Calculated properties

1. (100)-oriented silicon with 13.5 × 10¹⁴ fluorine atoms/cm² added to its bare p(2×2) asymmetric-dimer surface, one impact of a neutral 25 eV Xe atom, 0° incidence (along the normal), aimed 0.1 Å from the top Si atom, passing an F 0.8 Å above the top at 1.30 Å and another F 0.6 Å above the top at 1.50 Å, slab temperature 0 K: r²SCAN molecular dynamics (remark: the slab is thin for this impact; one trajectory, not a mean) Xe projectile depth at deepest penetration (from the topmost host atom, positive downward) -0.62 Å